First-principles data

* VAl12 (space group Im-3), neutral Al interstitial, 52-atom cell: DFT-HSE06 N(E) within ~0.4 eV of EF 0.356 states/eV per atom
* Heusler TiCo2Al, In at the Al position (In_Al), 1 in every 8 substituted: DFT-r2SCAN N(E) within ~0.4 eV of EF 0.368 states/eV per atom, spin polarization around the Fermi energy 73.46 %, M_tot per cell 8.001 Bohr magnetons, largest local spin magnetic moment μ_spin 0.920 Bohr magnetons
* orthorhombic Sb3Te4 (space group Cmmm, orthorhombic): DFT-HSE06 N(E) within ~0.4 eV of EF 0.328 states/eV per atom
* SnSb11 (space group P3m1), neutral Sb interstitial, 48-atom cell: MS-PBEl N(E) within ~0.4 eV of EF 0.334 states/eV per atom
* tetragonal Ag6ZnGa (space group P4/mmm, tetragonal): DFT-HSE06 N(E) within ~0.4 eV of EF 0.248 states/eV per atom
* B11 TiAg (space group P4/nmm, tetragonal), Ni at the Ag position (Ni_Ag), dopant: Ni, 12.5%: DFT-HSE06 N(E) within ~0.4 eV of EF 0.341 states/eV per atom
* orthorhombic TaNbNi2 (space group Imma, orthorhombic): DFT-r2SCAN N(E) within ~0.4 eV of EF 0.572 states/eV per atom, Hill shear modulus 79.30 GPa, Young's modulus (Voigt–Reuss–Hill average) 212.0 GPa, mixing enthalpy with respect to P4/nmm TaNi and P4/nmm NbNi 0.895 meV atom⁻¹, Poisson's ratio (Voigt–Reuss–Hill average) 0.337, longitudinal wave velocity of the polycrystalline aggregate 5.329 km s⁻¹
* orthorhombic Eu2Mg4SiGe3 (space group Amm2, orthorhombic): DFT-r2SCAN N(E) within ~0.4 eV of EF 0.850 states/eV per atom, spin polarization around the Fermi energy 74.59 %, largest local spin magnetic moment μ_spin 6.529 Bohr magnetons, mixing enthalpy with respect to I4/mmm EuMg2Ge2 and I4/mmm EuMg2Si2 1.302 meV atom⁻¹
* rhombohedral Sc2Ge3S3Te3 (space group R3m, rhombohedral), P at the S position (P_S) (site 3 of 3), dopant: P, 11.1%: r²SCAN+rVV10 N(E) within ~0.4 eV of EF 0.245 states/eV per atom
* Ca2Ir3Si (space group R-3m): TASK N(E) within ~0.4 eV of EF 0.508 states/eV per atom
* orthorhombic Mn2Ni5Si (space group Pbam, orthorhombic), Mo at the Mn position (Mo_Mn), 1 in every 8 substituted: HSE12s N(E) within ~0.4 eV of EF 0.149 states/eV per atom, spin polarization around the Fermi energy 65.02 %, M_tot per cell 47.22 Bohr magnetons, largest local spin magnetic moment μ_spin 4.110 Bohr magnetons
* tetragonal BaLaTe2 (space group P4/mmm, tetragonal), neutral antisite Ba on the La sublattice (Ba_La), 32-atom supercell: HISS N(E) within ~0.4 eV of EF 0.354 states/eV per atom
* Sr2NiSi3 (space group Pmm2), Cu substituting for Ni, 1 in 4: r²SCAN+rVV10 N(E) within ~0.4 eV of EF 0.358 states/eV per atom
* orthorhombic ScHfZr6 (space group Amm2, orthorhombic): DFT-PBEsol N(E) within ~0.4 eV of EF 0.995 states/eV per atom
* AlB2-type PuB2 (space group P6/mmm), C substituting for B, 1 in 24: DFT-PBEsol (remark: not the ground state) N(E) within ~0.4 eV of EF 1.556 states/eV per atom, spin polarization around the Fermi energy 66.83 %, M_tot per cell 46.15 Bohr magnetons, largest local spin magnetic moment μ_spin 3.620 Bohr magnetons
* cubic ScPdZn4 (space group F-43m, cubic): MVS N(E) within ~0.4 eV of EF 0.627 states/eV per atom
* Sr2MgAl7 (space group P-4m2): DFT-HSE06 N(E) within ~0.4 eV of EF 0.194 states/eV per atom
* Ti2Ni3Cu (space group P-3m1), neutral Cu vacancy, 36-atom cell: DFT-r2SCAN N(E) within ~0.4 eV of EF 0.835 states/eV per atom
* cubic CaZnSn (space group F-43m, cubic), neutral missing Sn atom (v_Sn), 24-atom supercell: r²SCAN+SOC N(E) within ~0.4 eV of EF 0.196 states/eV per atom
* monoclinic Fe3Al4 (space group C2/m, monoclinic), Au at the Fe position (Au_Fe) (next to 8 Al and 4 Fe), dopant: Au, 11.1%: HISS N(E) within ~0.4 eV of EF 0.203 states/eV per atom, spin polarization around the Fermi energy -19.32 %, M_tot per cell 17.7 Bohr magnetons, largest local spin magnetic moment μ_spin 2.764 Bohr magnetons
* Sc6ON4 (space group C2/m): DFT-PBEsol N(E) within ~0.4 eV of EF 0.272 states/eV per atom, Hill shear modulus 131.1 GPa, Young's modulus (Voigt–Reuss–Hill average) 314.0 GPa, maximum phonon frequency at Γ (simulation cell) 564.5 1/cm, mixing enthalpy with respect to C2/m Sc6N5 and C2/m Sc6O5 -39.91 meV atom⁻¹, Poisson's ratio (Voigt–Reuss–Hill average) 0.198
* monoclinic MgIrP (space group P2_1/c, monoclinic): mBEEF N(E) within ~0.4 eV of EF 0.197 states/eV per atom
* YbOs2Si2 (space group I4/mmm): r²SCAN+rVV10 N(E) within ~0.4 eV of EF 0.425 states/eV per atom
* Sc7As2Te2 (space group Imm2), neutral Te vacancy (7-fold site), 33-atom cell: HSE03 (remark: doubtful: the average over energy may be far from the value at the Fermi level itself, and can even change the other way) N(E) within ~0.4 eV of EF 0.700 states/eV per atom